Computed values

Calculations on the complex formed by gallium incorporated on the tin sublattice and fluorine incorporated on the oxygen sublattice in rutile SnO2 (charge 0, atom: Ga with 5 O at 1.91 to 2.00 Å and 1 F at 2.29 Å, part of the defect) with r2SCAN ΔSCF (remark: such values missed their lab check, which had only other elements) yield a Ga 2p core-level binding energy shift relative to substitutional Ga on the Sn site in charge state -1 of 0.71 eV, a Ga 2p BE shift due to initial-state effects, relative to the Ga-on-Sn defect at q = -1 of 0.71 eV and a core-hole screening contribution to the Ga 2p binding-energy shift with respect to substitutional Ga_Sn with charge -1 of 0.00 eV. With r2SCAN-D4//PBE0-D3(BJ), we obtain for the gas-phase reaction Si(nPr)(OMe)3 + HF → Si(nPr)F(OMe)2 + MeOH (remark: not checked against measurements) a ΔH_rxn at 298 K of -45.3 kJ/mol. With r2SCAN-D4//ωB97X-D3(BJ), we obtain for the gas-phase dissociative ionization e⁻ + TaF5(py) → TaF5⁺ + pyridine + 2 e⁻ (py: pyridine) (remark: not checked against measurements) a thermochemical threshold E_th(0 K) of 14.75 eV. Calculations on a free-standing 3.93 nm thick (100) film of Cu (Fm-3m) (22 atomic layers, 300 K, current along [011]) with PBEsol on rescaled r2SCAN geometries (remark: not checked against measurements) yield a ballistic conductance per unit width G/W of 59.7 G₀/nm, a ballistic electrical conductance divided by cross-section area of 1.18 ×10¹⁵ S/m², a Sharvin conductance per unit area relative to the bulk value of 0.997 and a (σ/τ)/(σ/τ)_bulk at equal constant τ of 0.958. With PBEsol + non-self-consistent spin-orbit coupling on rescaled r2SCAN geometries, we obtain for a freestanding nanowire (growth direction [110], diameter 0.8 nm) of cubic AlRh (Pm-3m, No. 221) (16 atoms per repeat, as Al8Rh8) a DOS at E_F of 0.390 states/(eV atom). With harmonic transition-state theory on r2SCAN+rVV10//rev-vdW-DF2, we obtain for the dissociation of Sc(CH3C(CH2)CH3)Cl2* into ScCl2* and CH3C(CH2)CH3* on Al/Sc-terminated Al3Sc(111) (remark: the same calculation in rev-vdW-DF2 missed its lab check on barriers; only an estimate, as no saddle converged) a log₁₀ of the forward rate constant k_f (s⁻¹) at 200 °C of 6.5, a log₁₀ of the forward rate constant k_f (s⁻¹) at 300 °C of 7.7, a log₁₀ of the forward rate constant k_f (s⁻¹) at 400 °C of 8.5 and a log10 of the backward rate constant in site⁻¹ s⁻¹ at 300 °C and unit coverages of 11.4. Calculations on an O atom (bonded to 1 Ga and 2 Zn; 3.11 Å from the defect) at an O vacancy holding one H (charge +1; as H on metal; the missing O was bonded to 1 In, 2 Ga and 1 Zn; nearest metals Ga at 2.0 Å, Ga at 2.0 Å, Zn at 2.1 Å, In at 2.4 Å and Zn at 3.7 Å) in amorphous InGaZnO4 of low density (5.24 g/cm³) with r²SCAN (remark: such values missed their lab check; a learned potential made the glass; the structure isn't a minimum in HSE06) yield an electric quadrupole coupling constant C_Q of the O-17 nucleus of 4.27 MHz and a η_Q of 0.30. With r²SCAN, we obtain for hafnium incorporated on the indium sublattice in bixbyite In2O3 (Ia-3, No. 206) (on the 24d site with 6 O neighbours at a mean 2.19 Å) a Bader charge on Hf for defect charge state q = +1 of 2.71 e. With HSE06-D3(BJ)//r2SCAN+rVV10, we obtain for the reaction O-H* + Si(nPr)(OMe)3 → O-Si(nPr)(OMe)2* + MeOH (Si(nPr)(OMe)3 = trimethoxy(propyl)silane) on Mo native oxide, modeled as a-MoO3 with 4.1 OH/nm² (1.46 nm² cell) (remark: r2SCAN+rVV10 missed its lab check on barriers; a lower path may exist; one patch of a glass that a learned potential made) an activation barrier from the adsorbed state of 0.91 eV and a transition-state energy referenced to the reactants at infinite separation of -0.18 eV. With scalar-relativistic r2SCAN, we obtain for an isolated neutral Te–Ta atom pair (lowest electronic state found, relative to the separate atoms) (remark: not checked against measurements) a two-body interaction energy at 0.4 Å separation of 8278.4 eV, a two-body interaction energy at 0.45 Å separation of 5707.5 eV, a two-body interaction energy at 0.5 Å separation of 4064.1 eV, a two-body interaction energy at 0.6 Å separation of 2213.2 eV, a two-body interaction energy at 0.7 Å separation of 1264.4 eV and a two-body interaction energy at 0.8 Å separation of 745.2 eV. Calculations on the reaction [C2H2N3]H* + Ru(EtCp)2 → [C2H2N3]Ru(EtCp)* + EtCpH (Ru(EtCp)2 = bis(ethylcyclopentadienyl)ruthenium) at a full inhibitor layer of 1,2,4-triazole (bound by triazole → C2H3N3*; 3.8 per nm²) on clean ruthenium (0001) surface (1.57 nm² cell) with r2SCAN+rVV10 yield a H–C distance between the reacting atoms in the transition state of 1.25 Å, a Ru–N distance between the reacting atoms in the transition state of 1.98 Å, a N–H distance between the reacting atoms in the transition state of 1.45 Å, a reacting Ru-C distance at the transition state, shortest of 5 of 2.16 Å and a reacting Ru-C distance at the transition state, longest of 5 of 3.39 Å. With r2SCAN+rVV10, we obtain for Hf0.5Zr0.5O2:Gd (Pca2₁, 12.5% cation-site substitution, 3.12% of O sites vacant for charge balance) (stress-free, one quasi-random Hf14Zr14Gd4O62 cell, lowest unconstrained path found for polarization reversal in 32 formula units) (remark: not checked against measurements) an energy barrier to polarisation reversal, ΔE_b of 63.1 meV per formula unit.